{"formula": "chromatite (CaCrO4)", "xc": "GGA-PBEsol", "lowest q = 0 optical phonon frequency ν_opt (minus sign if imaginary) [1/cm]": 63.53, "lattice thermal conductivity at 300 K, averaged over x, y and z [W m-1 K-1]": 4.767, "300 K lattice thermal conductivity (LTC) transverse to the c axis [W m-1 K-1]": 4.254, "c-axis lattice thermal conductivity at 300 K [W m-1 K-1]": 5.794, "Tr(κL)/3 at 300 K with zero isotopic mass variance [W m-1 K-1]": 4.781}
{"formula": "CsHF", "sg": "C2/m", "case": "-1.5% [100] uniaxial strain", "xc": "GGA-PBEsol", "cell volume per atom [Å3/atom]": 22.6}
{"formula": "BaPt2As2", "sg": "I4/mmm", "xc": "GGA-PBEsol", "remark": "doubtful", "unscreened plasma frequency along c [eV]": 3.979}
{"formula": "ScPtPdIn", "sg": "F-43m", "case": "-3.6% isotropic strain within the (111) plane", "xc": "GGA-PBEsol", "lowest q = 0 optical phonon frequency ν_opt (minus sign if imaginary) [1/cm]": 76.82}
{"formula": "Pb3SnS4", "sg": "C2/m", "case": "+0.75% isotropic strain within the (001) plane", "xc": "GGA-PBEsol", "cell volume per atom [Å3/atom]": 25.4}
{"formula": "VCu3", "sg": "I4/mmm", "case": "cell parameters taken from VNi3", "xc": "BLYP", "magnetization M [μB/atom]": 0.43}
{"formula": "In3AlAs4", "sg": "P3m1", "xc": "HISS+SOC", "cell volume per atom [Å3/atom]": 26.5}
{"formula": "LiBeSb", "sg": "P4/nmm", "xc": "PET-MAD-S 1.6 (machine-learned potential)", "bulk modulus B [GPa]": 52}